Computed values

Calculations on CH3C(CH2)NH* → CH3C(CH2)N* + H* on Ni/Si-terminated NiSi(111) with harmonic transition-state theory on optB88-vdW//rev-vdW-DF2 (remark: the same calculation in rev-vdW-DF2 missed its lab check on barriers) yield a log10(k_1/s⁻¹), forward step, T = 200 °C of -0.7, a log10(k_1/s⁻¹), forward step, T = 300 °C of 1.7, a log10(k_1/s⁻¹), forward step, T = 400 °C of 3.4 and a log10 of the reverse rate constant in s⁻¹ at 300 °C, per site at unit coverages of -0.4.
Calculations on CH3N(C)CH2CH2N(CH3)CH3* → CH3N(C)CH2CH2N(CH2)CH3* + H* on Al/Ni-terminated NiAl(110) with harmonic transition-state theory on r²SCAN+rVV10//rev-vdW-DF2 (remark: the same calculation in rev-vdW-DF2 missed its lab check on barriers) yield a log10(k_1/s⁻¹), forward step, T = 200 °C of -0.3, a log10(k_1/s⁻¹), forward step, T = 300 °C of 2.0, a log10(k_1/s⁻¹), forward step, T = 400 °C of 3.6 and a log10 of the reverse rate constant in s⁻¹ at 300 °C, per site at unit coverages of 4.3.
With harmonic transition-state theory on r²SCAN+rVV10//rev-vdW-DF2, we obtain for AlH(CH3)Cl* → AlH(CH3)* + Cl* on Al/Sc-terminated Al3Sc(111) (remark: the same calculation in rev-vdW-DF2 missed its lab check on barriers) a log10(k_1/s⁻¹), forward step, T = 200 °C of 11.3, a log10(k_1/s⁻¹), forward step, T = 300 °C of 11.5, a log10(k_1/s⁻¹), forward step, T = 400 °C of 11.7, a log10 of the reverse rate constant in s⁻¹ at 300 °C, per site at unit coverages of 8.9 and a log₁₀ of the surface reaction probability per collision from the gas phase at 300 °C of 0.0.
With harmonic transition-state theory on RPBE//rev-vdW-DF2, we obtain for the loss of iodine from Al(CH3CH(CH2)CH3)2I* to form Al(CH3CH(CH2)CH3)2* and I* on aluminum-terminated Al3Ti(110) (remark: no saddle, as the path falls straight to the products; further bonds break past the saddle) a log10(k_1/s⁻¹), forward step, T = 200 °C of 12.8, a log10(k_1/s⁻¹), forward step, T = 300 °C of 12.8, a log10(k_1/s⁻¹), forward step, T = 400 °C of 12.8, a log10 of the reverse rate constant in s⁻¹ at 300 °C, per site at unit coverages of 8.7 and a log₁₀ of the surface reaction probability per collision from the gas phase at 300 °C of -6.3.
With harmonic transition-state theory on optB88-vdW//rev-vdW-DF2, we obtain for the loss of one O atom from adsorbed MoOF2 to the Mo(321) surface, leaving MoF2* and O* (remark: the same calculation in rev-vdW-DF2 missed its lab check on barriers) a log10(k_1/s⁻¹), forward step, T = 200 °C of 7.4, a log10(k_1/s⁻¹), forward step, T = 300 °C of 8.4, a log10(k_1/s⁻¹), forward step, T = 400 °C of 9.0 and a log10 of the reverse rate constant in s⁻¹ at 300 °C, per site at unit coverages of 6.5.
With harmonic transition-state theory on optB88-vdW//rev-vdW-DF2, we obtain for the loss of one F atom from adsorbed SiF2CH3 to the W(110) surface, leaving SiFCH3* and F* (remark: the same calculation in rev-vdW-DF2 missed its lab check on barriers) a log10(k_1/s⁻¹), forward step, T = 200 °C of 7.2, a log10(k_1/s⁻¹), forward step, T = 300 °C of 8.2, a log10(k_1/s⁻¹), forward step, T = 400 °C of 9.0 and a log10 of the reverse rate constant in s⁻¹ at 300 °C, per site at unit coverages of 9.6.
With harmonic transition-state theory on optB88-vdW//rev-vdW-DF2, we obtain for loss of one H atom from adsorbed Si2H6 to the surface, forming SiH3SiH2* and H*, on Si-terminated TaSi2(10-12) (remark: the same calculation in rev-vdW-DF2 missed its lab check on barriers; an adsorbate has partly split; it probably has a faster way to split; the saddle is mainly another motion than the bond's breaking; further bonds break past the saddle) a log10(k_1/s⁻¹), forward step, T = 200 °C of 12.1, a log10(k_1/s⁻¹), forward step, T = 300 °C of 12.4 and a log10(k_1/s⁻¹), forward step, T = 400 °C of 12.6.
With harmonic transition-state theory on optB88-vdW//rev-vdW-DF2, we obtain for the reaction Ti(CH3)Cl3* + Al* → Ti(CH3)Cl2* + AlCl* on Al-terminated γ-TiAl(110) (remark: the same calculation in rev-vdW-DF2 missed its lab check on barriers) a log10 of the forward rate coefficient in s⁻¹ per surface site at 200 °C, for unit coverages of the reactants of 10.1, a log10 of the forward rate coefficient in s⁻¹ per surface site at 300 °C, for unit coverages of the reactants of 10.5, a log10 of the forward rate coefficient in s⁻¹ per surface site at 400 °C, for unit coverages of the reactants of 10.9 and a log10 of the reverse rate constant in s⁻¹ at 300 °C, per site at unit coverages of 6.5.
With harmonic transition-state theory on rev-vdW-DF2, we obtain for the reaction of adsorbed cyclo[CCCH2CH2CCHCH2CH] with adsorbed O to adsorbed cyclo[CCCH2CH2CCCH2CH] and OH on Ir(111) (remark: this method missed its lab check on barriers) a log10 of the forward rate coefficient in s⁻¹ per surface site at 200 °C, for unit coverages of the reactants of -0.1, a log10 of the forward rate coefficient in s⁻¹ per surface site at 300 °C, for unit coverages of the reactants of 2.3, a log10 of the forward rate coefficient in s⁻¹ per surface site at 400 °C, for unit coverages of the reactants of 4.0 and a log10 of the reverse rate constant in s⁻¹ at 300 °C, per site at unit coverages of 3.6.
Calculations on the reaction TaBr3* → TaBr2* + Br* on N-terminated ε-TaN(10-11) with harmonic transition-state theory on r²SCAN+rVV10//rev-vdW-DF2 (remark: the same calculation in rev-vdW-DF2 missed its lab check on barriers) yield a log10(k_1/s⁻¹), forward step, T = 200 °C of 10.7, a log10(k_1/s⁻¹), forward step, T = 300 °C of 11.0, a log10(k_1/s⁻¹), forward step, T = 400 °C of 11.3 and a log10 of the reverse rate constant in s⁻¹ at 300 °C, per site at unit coverages of 7.3.
With harmonic transition-state theory on r²SCAN+rVV10//rev-vdW-DF2, we obtain for the reaction HCOOH* + F* → HCOO* + HF* on Ru(0001) (remark: the same calculation in rev-vdW-DF2 missed its lab check on barriers; a lower minimum lies just before the saddle) a log10 of the forward rate coefficient in s⁻¹ per surface site at 200 °C, for unit coverages of the reactants of 13.0, a log10 of the forward rate coefficient in s⁻¹ per surface site at 300 °C, for unit coverages of the reactants of 13.1 and a log10 of the forward rate coefficient in s⁻¹ per surface site at 400 °C, for unit coverages of the reactants of 13.1.
Calculations on the reaction Cu(acac)2* → Cu(acac)* + acac* on Al-terminated θ-CuAl2(001) precovered with 1.1 acac per nm² (1.83 nm² cell, acac: acetylacetonate) with harmonic transition-state theory on optB88-vdW//rev-vdW-DF2 (remark: the same calculation in rev-vdW-DF2 missed its lab check on clean surfaces' barriers; it may split as it lands; the barrier may be far too high, as the path may not begin at the reactant's lowest pose; the surface itself rearranges; may be too fast, as any rise to the separated fragments isn't counted) yield a log10(k_1/s⁻¹), forward step, T = 200 °C of -0.6, a log10(k_1/s⁻¹), forward step, T = 300 °C of 1.8 and a log10(k_1/s⁻¹), forward step, T = 400 °C of 3.4.
Calculations on the reaction TiHNF* → TiHN* + F* on N/Ti-terminated TiN(100) with harmonic transition-state theory on r²SCAN+rVV10//rev-vdW-DF2 (remark: the same calculation in rev-vdW-DF2 missed its lab check on barriers) yield a log10(k_1/s⁻¹), forward step, T = 200 °C of -8.7, a log10(k_1/s⁻¹), forward step, T = 300 °C of -4.9, a log10(k_1/s⁻¹), forward step, T = 400 °C of -2.2 and a log10 of the reverse rate constant in s⁻¹ at 300 °C, per site at unit coverages of 5.7.
With harmonic transition-state theory on optB88-vdW//rev-vdW-DF2, we obtain for the loss of one O atom from adsorbed HCOOH to the Rh(111) surface, leaving CHOH* and O* (remark: the same calculation in rev-vdW-DF2 missed its lab check on barriers) a log10(k_1/s⁻¹), forward step, T = 200 °C of 1.2, a log10(k_1/s⁻¹), forward step, T = 300 °C of 3.1, a log10(k_1/s⁻¹), forward step, T = 400 °C of 4.4, a log10 of the reverse rate constant in s⁻¹ at 300 °C, per site at unit coverages of 5.4 and a log₁₀ of the surface reaction probability per collision from the gas phase at 300 °C of -6.8.
With harmonic transition-state theory on optB88-vdW//rev-vdW-DF2, we obtain for the splitting of adsorbed SiBr3Cl into adsorbed SiBr2Cl and one bromine adatom on the silicon-terminated (210) face of TiSi (axis lengths b < c < a) (remark: the same calculation in rev-vdW-DF2 missed its lab check on barriers; the saddle is mainly another motion than the bond's breaking) a log10(k_1/s⁻¹), forward step, T = 200 °C of 10.4, a log10(k_1/s⁻¹), forward step, T = 300 °C of 10.7, a log10(k_1/s⁻¹), forward step, T = 400 °C of 11.0, a log10 of the reverse rate constant in s⁻¹ at 300 °C, per site at unit coverages of -7.0 and a log₁₀ of the surface reaction probability per collision from the gas phase at 300 °C of -0.1.
Calculations on the reaction Co(tmeda)(C2H4)Cl* → Co(tmeda)Cl* + C2H4* on Al/Co-terminated CoAl(110) (tmeda: tetramethylethylenediamine) with harmonic transition-state theory on r²SCAN+rVV10//rev-vdW-DF2 (remark: the same calculation in rev-vdW-DF2 missed its lab check on barriers; the energy of spin polarization is rev-vdW-DF2's; a pose with a barely broken bond is lower; may be too high, as its change with spin is borrowed; the slab's lower magnetic state isn't used) yield a log10(k_1/s⁻¹), forward step, T = 200 °C of 8.1, a log10(k_1/s⁻¹), forward step, T = 300 °C of 9.2 and a log10(k_1/s⁻¹), forward step, T = 400 °C of 9.9.
Calculations on Mo(NH2)F2* decomposition to Mo(NH2)F* + F* over Mo/N-terminated β-Mo2N(001) with harmonic transition-state theory on RPBE//rev-vdW-DF2 yield a log10(k_1/s⁻¹), forward step, T = 200 °C of 7.2, a log10(k_1/s⁻¹), forward step, T = 300 °C of 8.2, a log10(k_1/s⁻¹), forward step, T = 400 °C of 8.8 and a log10 of the reverse rate constant in s⁻¹ at 300 °C, per site at unit coverages of 8.2.
With harmonic transition-state theory on RPBE//rev-vdW-DF2, we obtain for SiCl4* → SiCl3* + Cl* on the Si-terminated (10-11) surface of hexagonal MoSi2 (remark: the reactant is unbound in this method, so this means little) a log10(k_1/s⁻¹), forward step, T = 200 °C of 0.7, a log10(k_1/s⁻¹), forward step, T = 300 °C of 2.7 and a log10(k_1/s⁻¹), forward step, T = 400 °C of 4.1.
With harmonic transition-state theory on optB88-vdW//rev-vdW-DF2, we obtain for the surface reaction Ir(PF3)_ad → Ir_ad + PF3_ad on IrSi(011) (Si-terminated, b < a < c axis convention) (remark: the same calculation in rev-vdW-DF2 missed its lab check on barriers) a log10(k_1/s⁻¹), forward step, T = 200 °C of -6.5, a log10(k_1/s⁻¹), forward step, T = 300 °C of -3.2, a log10(k_1/s⁻¹), forward step, T = 400 °C of -0.9 and a log10 of the reverse rate constant in s⁻¹ at 300 °C, per site at unit coverages of 4.5.
Calculations on the reaction NiO(Cp)* → NiO* + (Cp)* on Ni(111) with harmonic transition-state theory on RPBE//rev-vdW-DF2 yield a log10(k_1/s⁻¹), forward step, T = 200 °C of 6.5, a log10(k_1/s⁻¹), forward step, T = 300 °C of 7.6, a log10(k_1/s⁻¹), forward step, T = 400 °C of 8.4 and a log10 of the reverse rate constant in s⁻¹ at 300 °C, per site at unit coverages of 9.5.
Calculations on CuO(Me-amd)* → CuO* + Me-amd* over Cu(111) (Me-amd: N,N'-dimethylacetamidinate) with harmonic transition-state theory on optB88-vdW//rev-vdW-DF2 (remark: the same calculation in rev-vdW-DF2 missed its lab check on barriers) yield a log10(k_1/s⁻¹), forward step, T = 200 °C of 4.5, a log10(k_1/s⁻¹), forward step, T = 300 °C of 5.9, a log10(k_1/s⁻¹), forward step, T = 400 °C of 7.0 and a log10 of the reverse rate constant in s⁻¹ at 300 °C, per site at unit coverages of 11.7.
With harmonic transition-state theory on rev-vdW-DF2, we obtain for the dissociation of adsorbed AlH into adsorbed Al and H on the Al-terminated RuAl(100) surface (remark: this method missed its lab check on barriers) a log10(k_1/s⁻¹), forward step, T = 200 °C of 5.4, a log10(k_1/s⁻¹), forward step, T = 300 °C of 6.7, a log10(k_1/s⁻¹), forward step, T = 400 °C of 7.6 and a log10 of the reverse rate constant in s⁻¹ at 300 °C, per site at unit coverages of 9.7.
Calculations on loss of one H atom from adsorbed H2O to the surface, forming OH* and H*, on Si-terminated NbSi2(10-12) with harmonic transition-state theory on rev-vdW-DF2 (remark: this method missed its lab check on barriers; a lower path, on which other bonds change too, may exist) yield a log10(k_1/s⁻¹), forward step, T = 200 °C of 7.1, a log10(k_1/s⁻¹), forward step, T = 300 °C of 7.9, a log10(k_1/s⁻¹), forward step, T = 400 °C of 8.5, a log10 of the reverse rate constant in s⁻¹ at 300 °C, per site at unit coverages of -2.3 and a log₁₀ of the surface reaction probability per collision from the gas phase at 300 °C of -3.4.
Calculations on the reaction Hacac* → acac* + H* on Co(0001) (Hacac: acetylacetone (enol), acac: acetylacetonate) with harmonic transition-state theory on RPBE//rev-vdW-DF2 (remark: the reactant is unbound in this method, so this means little) yield a log10(k_1/s⁻¹), forward step, T = 200 °C of 7.3, a log10(k_1/s⁻¹), forward step, T = 300 °C of 8.4 and a log10(k_1/s⁻¹), forward step, T = 400 °C of 9.2.
With harmonic transition-state theory on rev-vdW-DF2, we obtain for the C2H5* fragmentation step giving CH3* + CH2* on a HfN(100) slab with an Hf/N mixed termination (remark: this method missed its lab check on barriers; the program warned about an electronic state) a log10(k_1/s⁻¹), forward step, T = 200 °C of -5.8, a log10(k_1/s⁻¹), forward step, T = 300 °C of -2.5, a log10(k_1/s⁻¹), forward step, T = 400 °C of -0.1 and a log10 of the reverse rate constant in s⁻¹ at 300 °C, per site at unit coverages of -0.5.
Calculations on CHC(CH)NCH* → CHCCH* + HCN* on Si-terminated CoSi2(111) with harmonic transition-state theory on r²SCAN+rVV10//rev-vdW-DF2 (remark: the same calculation in rev-vdW-DF2 missed its lab check on barriers) yield a log10(k_1/s⁻¹), forward step, T = 200 °C of 5.0, a log10(k_1/s⁻¹), forward step, T = 300 °C of 6.4, a log10(k_1/s⁻¹), forward step, T = 400 °C of 7.4 and a log10 of the reverse rate constant in s⁻¹ at 300 °C, per site at unit coverages of 5.2.
Calculations on Rh(CH2CHCH2)2_ad → Rh(CH2CHCH2)(CH2CHCH)_ad + H_ad on RhSi(011) (MnP-type, Si-terminated, axes b < a < c) with harmonic transition-state theory on optB88-vdW//rev-vdW-DF2 (remark: the same calculation in rev-vdW-DF2 missed its lab check on barriers) yield a log10(k_1/s⁻¹), forward step, T = 200 °C of 5.2, a log10(k_1/s⁻¹), forward step, T = 300 °C of 6.5, a log10(k_1/s⁻¹), forward step, T = 400 °C of 7.4 and a log10 of the reverse rate constant in s⁻¹ at 300 °C, per site at unit coverages of 4.6.
Calculations on the reaction MoCl5* → MoCl4* + Cl* on Si-terminated Mo3Si(110) precovered with 5.2 I per nm² (1.35 nm² cell) with harmonic transition-state theory on optB88-vdW//rev-vdW-DF2 (remark: the same calculation in rev-vdW-DF2 missed its lab check on clean surfaces' barriers; an adsorbed state may be short-lived; may be too fast, as any rise to the separated fragments isn't counted) yield a log10(k_1/s⁻¹), forward step, T = 200 °C of 8.7, a log10(k_1/s⁻¹), forward step, T = 300 °C of 9.4 and a log10(k_1/s⁻¹), forward step, T = 400 °C of 9.9.
Calculations on the loss of one H atom from adsorbed CHOH to the Pt(111) surface, leaving HCO* and H* with harmonic transition-state theory on rev-vdW-DF2 (remark: this method missed its lab check on barriers) yield a log10(k_1/s⁻¹), forward step, T = 200 °C of 11.8, a log10(k_1/s⁻¹), forward step, T = 300 °C of 12.0, a log10(k_1/s⁻¹), forward step, T = 400 °C of 12.3 and a log10 of the reverse rate constant in s⁻¹ at 300 °C, per site at unit coverages of 8.7.
Calculations on the reaction CHNH2* → CNH2* + H* on Si-terminated C54-TiSi2(111) with harmonic transition-state theory on RPBE//rev-vdW-DF2 yield a log10(k_1/s⁻¹), forward step, T = 200 °C of 6.5, a log10(k_1/s⁻¹), forward step, T = 300 °C of 7.8, a log10(k_1/s⁻¹), forward step, T = 400 °C of 8.7 and a log10 of the reverse rate constant in s⁻¹ at 300 °C, per site at unit coverages of 10.4.
With harmonic transition-state theory on rev-vdW-DF2, we obtain for the reaction CH3CHC* → CH2CHC* + H* on Si-terminated ZrSi2(021) (axes c < a < b) (remark: this method missed its lab check on barriers) a log10(k_1/s⁻¹), forward step, T = 200 °C of 2.9, a log10(k_1/s⁻¹), forward step, T = 300 °C of 4.5, a log10(k_1/s⁻¹), forward step, T = 400 °C of 5.7 and a log10 of the reverse rate constant in s⁻¹ at 300 °C, per site at unit coverages of 1.2.
Calculations on Ni(CH2CHCH2)(CH2CHCH)* → Ni(CH2CHCH2)* + CH2CHCH* on Si-terminated NiSi2(111) with harmonic transition-state theory on RPBE//rev-vdW-DF2 yield a log10(k_1/s⁻¹), forward step, T = 200 °C of 11.0, a log10(k_1/s⁻¹), forward step, T = 300 °C of 11.3, a log10(k_1/s⁻¹), forward step, T = 400 °C of 11.6 and a log10 of the reverse rate constant in s⁻¹ at 300 °C, per site at unit coverages of 5.6.